Calculated properties

formula  case  method  remark  result
gaseous MnO3  name: manganese trioxide  ωB97M-V//ωB97X-D3(BJ)  the double hybrid and the other functionals disagree  vertical IE 12.32 eV
gaseous MoEtCl3  name: trichloro(ethyl)molybdenum  B2GP-PLYP-D3(BJ)//ωB97X-D3(BJ)  not checked against measurements  vertical IE 8.27 eV; adiabatic ionisation energy to the rearranged cation 8.00 eV; EA_vert 1.44 eV; electron affinity (adiabatic) 2.19 eV; VDE of the anion 2.87 eV
gaseous YMe  name: methylyttrium  PBE0-D3(BJ)//ωB97X-D3(BJ)  not checked against measurements  vertical IE 5.98 eV; adiabatic IP 5.96 eV
gaseous SiMe3(iBu)  name: isobutyltrimethylsilane  r²SCAN-D4//ωB97X-D3(BJ)  not checked against measurements  vertical IE 9.28 eV; adiabatic IP 8.43 eV
gaseous ZrH3Cl  name: chlorotrihydridozirconium  B2GP-PLYP-D3(BJ)//ωB97X-D3(BJ)  not checked against measurements  vertical IE 11.06 eV; adiabatic ionisation energy to the rearranged cation 8.27 eV; EA_vert 0.74 eV; electron affinity (adiabatic) 1.09 eV; VDE of the anion 1.35 eV
gaseous SiMe2(OSiH3)  name: dimethyl(siloxo)silicon  r²SCAN-D4//ωB97X-D3(BJ)  not checked against measurements  vertical IE 7.45 eV; adiabatic IP 6.20 eV; EA_vert 0.34 eV; electron affinity (adiabatic) 1.02 eV; VDE of the anion 1.68 eV
gaseous BCl2(NEtMe)  name: dichloro(ethylmethylamino)borane  B2GP-PLYP-D3(BJ)//ωB97X-D3(BJ)  -  vertical IE 9.46 eV
gaseous Mo(CO)3(CNMe)  name: tricarbonyl(methyl isocyanide)molybdenum  r²SCAN-D4//ωB97X-D3(BJ)  -  vertical IE 7.55 eV
gaseous NbCl4(NHMe)  name: tetrachloro(methylamido)niobium  r²SCAN-D4//ωB97X-D3(BJ)  not checked against measurements  vertical IE 9.64 eV; EA_vert 2.18 eV; electron affinity (adiabatic) 2.60 eV; VDE of the anion 2.75 eV
gaseous SnMeF3  name: trifluoro(methyl)tin  B2GP-PLYP-D3(BJ)//ωB97X-D3(BJ)  not checked against measurements  vertical IE 12.65 eV; adiabatic IP 11.54 eV; EA_vert 0.28 eV; electron affinity (adiabatic) 1.31 eV; VDE of the anion 3.05 eV
gaseous InMe2(SMe)  name: (methanethiolato)dimethylindium  PBE0-D3(BJ)//ωB97X-D3(BJ)  not checked against measurements  vertical IE 8.45 eV; adiabatic IP 7.91 eV; electron affinity (adiabatic) 0.55 eV; VDE of the anion 1.36 eV
gaseous AlH2(OtBu)  name: (tert-butoxo)dihydridoaluminium  B2GP-PLYP-D3(BJ)//ωB97X-D3(BJ)  not checked against measurements  vertical IE 10.17 eV; adiabatic IP 9.32 eV
gaseous In(SiCl3)Cl2  name: dichloro(trichlorosilyl)indium  B2GP-PLYP-D3(BJ)//ωB97X-D3(BJ)  not checked against measurements  vertical IE 10.31 eV; adiabatic IP 9.56 eV; EA_vert 1.06 eV; electron affinity (adiabatic) 2.37 eV; VDE of the anion 3.39 eV
gaseous AlBr3(OMe2)  name: tribromo(dimethyl ether)aluminium  B2GP-PLYP-D3(BJ)//ωB97X-D3(BJ)  not checked against measurements  vertical IE 9.84 eV; adiabatic IP 9.29 eV; adiabatic electron affinity (optimised anion fragmented but still loosely held together) 0.30 eV; vertical electron detachment energy of the weakly bound anionic fragment complex 2.79 eV
gaseous Zn(OH)(hfac)  name: (hexafluoroacetylacetonato)(hydroxo)zinc  B2GP-PLYP-D3(BJ)//ωB97X-D3(BJ)  not checked against measurements  vertical IE 10.46 eV; adiabatic IP 9.96 eV; EA_vert 1.42 eV; electron affinity (adiabatic) 1.95 eV; VDE of the anion 2.36 eV
gaseous TaHCl2  name: dichlorohydridotantalum  r²SCAN-D4//ωB97X-D3(BJ)  not checked against measurements  vertical IE 8.04 eV; adiabatic IP 7.76 eV; EA_vert 0.94 eV
gaseous SiS  name: silicon monosulfide  CCSD(T)//ωB97X-D3(BJ)  -  vertical IE 10.46 eV; adiabatic IP 10.37 eV
gaseous AlF2Br  name: bromodifluoroaluminium  PBE0-D3(BJ)//ωB97X-D3(BJ)  -  vertical IE 11.75 eV; adiabatic IP 11.26 eV
gaseous In(NH2)2  name: diamidoindium  B2GP-PLYP-D3(BJ)//ωB97X-D3(BJ)  not checked against measurements  vertical IE 7.62 eV; adiabatic IP 6.66 eV; EA_vert 1.38 eV; electron affinity (adiabatic) 1.82 eV; VDE of the anion 2.09 eV
gaseous Al(C5Me5)Me  name: methyl(pentamethylcyclopentadienyl)aluminium  ωB97M-V//ωB97X-D3(BJ)  not checked against measurements  vertical IE 5.45 eV; adiabatic IP 4.49 eV; EA_vert 0.28 eV; adiabatic electron affinity EA_ad (anion undergoes rearrangement) 0.91 eV; VDE of the anion after isomerisation 1.95 eV
gaseous GeCl3(NC4H8)  name: trichloro(pyrrolidino)germane  ωB97M-V//ωB97X-D3(BJ)  not checked against measurements  vertical IE 9.05 eV; adiabatic IP 8.17 eV; electron affinity (adiabatic) 1.41 eV; VDE of the anion 3.15 eV
gaseous Hf(NMe2)3  name: tris(dimethylamido)hafnium  r²SCAN-D4//ωB97X-D3(BJ)  not checked against measurements  vertical IE 5.45 eV; adiabatic IP 5.25 eV
gaseous IF3  name: iodine trifluoride  r²SCAN-D4//ωB97X-D3(BJ)  not checked against measurements  vertical IE 10.88 eV; adiabatic IP 10.84 eV; EA_vert 1.34 eV; electron affinity (adiabatic) 2.78 eV; VDE of the anion 3.80 eV
gaseous IrO2F  name: fluorodioxoiridium  ωB97M-V//ωB97X-D3(BJ)  not checked against measurements; the double hybrid and the other functionals disagree  vertical IE 11.14 eV
gaseous SiH2(nPr)  name: dihydrido(propyl)silicon  PBE0-D3(BJ)//ωB97X-D3(BJ)  not checked against measurements  vertical IE 8.01 eV; adiabatic IP 6.94 eV; EA_vert 0.58 eV; VDE of the anion 1.58 eV
gaseous CoCp(C2H4)2  name: (cyclopentadienyl)bis(ethylene)cobalt  ωB97M-V//ωB97X-D3(BJ)  not checked against measurements  vertical IE 6.82 eV
gaseous PtH  name: platinum monohydride  B2GP-PLYP-D3(BJ)//ωB97X-D3(BJ)  not checked against measurements  vertical IE 9.38 eV
gaseous PClBr2  name: dibromochlorophosphine  CCSD(T)//ωB97X-D3(BJ)  -  vertical IE 10.03 eV
gaseous NbCl2  name: niobium dichloride  PBE0-D3(BJ)//ωB97X-D3(BJ)  not checked against measurements  vertical IE 8.33 eV; adiabatic IP 8.05 eV; EA_vert 1.04 eV
gaseous IrI2  name: iridium diiodide  B2GP-PLYP-D3(BJ)//ωB97X-D3(BJ)  not checked against measurements  vertical IE 8.83 eV; electron affinity (adiabatic) 3.26 eV
gaseous BBr3  name: boron tribromide  r²SCAN-D4//ωB97X-D3(BJ)  this method's mean absolute error is over its lab check's limit  vertical IE 10.01 eV
gaseous SiH2ClBr  name: bromochlorosilane  B2GP-PLYP-D3(BJ)//ωB97X-D3(BJ)  -  vertical IE 11.08 eV; adiabatic IP 10.66 eV